Calculated properties

## La2Rh2Ga in Cmce, No. 64
DFT (r2SCAN) results
field gradient Vzz (La): -8.81 ×10²¹ V/m²
field gradient's asymmetry (La): 0.14
quadrupole coupling size (La): 43.9 MHz
highest NQR line (La): 9.38 MHz
field gradient Vzz (Rh): -10.4 ×10²¹ V/m²
field gradient's asymmetry (Rh): 0.32

## Nb5Si2Sb in I4/mcm, No. 140
DFT (r2SCAN) results
bulk modulus: 188 GPa

## BaLaAgS3 in Pnma, No. 62
r2SCAN+rVV10 shifted to the HSE06 gap results
refractive index at 589 nm (along a): 2.66
refractive index at 589 nm (along b): 2.67
refractive index at 589 nm (along c): 2.66

## Ba3Pt4Al4 in Cmcm, No. 63
DFT (r2SCAN) results
elastic constant (C44): -0.1 GPa
elastic constant (C55): 20.6 GPa
elastic constant (C66): 22.0 GPa

## LaPd4Zn6 in P-6m2, No. 187
DFT (r2SCAN) results
field gradient Vzz (La): -8.41 ×10²¹ V/m²
field gradient's asymmetry (La): 0.00
quadrupole coupling size (La): 41.9 MHz
highest NQR line (La): 8.98 MHz

## AuZn2Ga in P2_1/m, No. 11
DFT (r2SCAN) results
interband ε2 (0.5 eV): 59
interband ε2 (0.75 eV): 60
interband ε2 (1 eV): 47
interband ε2 (1.25 eV): 37
interband ε2 (1.5 eV): 35
interband ε2 (2 eV): 26

## La2MnRh3Ge4 in P-4m2, No. 115
DFT (r2SCAN) results
remark: metallic, and in good metals electrons carry most of the heat
bulk over shear modulus: 1.86
longitudinal sound speed: 4.91 km/s
transverse sound speed: 2.75 km/s
mean sound speed: 3.06 km/s
Debye temperature: 342 K
minimum lattice thermal conductivity: 0.82 W/(m K)

## Zr5Si2Sb in I4/mcm, No. 140
DFT (r2SCAN) results
electrons per atom (filled shells, Sb 5p): 3.6
band centre from the Fermi level (filled shells, Sb 5p): -3.44 eV

## BaLa2In6 in P6/mmm, No. 191
DFT (r2SCAN) results
nearest neighbours (In–In): 2.83 Å
nearest neighbours (La–In): 3.53 Å
nearest neighbours (Ba–In): 3.58 Å

## Zr4AlSnC2 in P-6m2, No. 187
DFT (r2SCAN) results
volume: 17.7 Å³ per atom

## CaNi3PtB in P6/mmm
DFT (r2SCAN) results
nearest neighbours (Ni–B): 1.99 Å
nearest neighbours (Ni–Pt): 2.60 Å
nearest neighbours (Ca–Ni): 2.88 Å
nearest neighbours (Ca–Pt): 2.94 Å

## KLuS2 in R-3m, No. 166
r2SCAN shifted to the HSE06 gap results
onset of direct absorption at 1 per μm: 4.26 eV
calculated onset above band gap: 0.94 eV
onset of direct absorption at 10 per μm: 4.29 eV
direct absorption at 589 nm: 0.00 per μm
efficiency of an ideal solar cell 0.5 μm thick by direct absorption: 0.0 %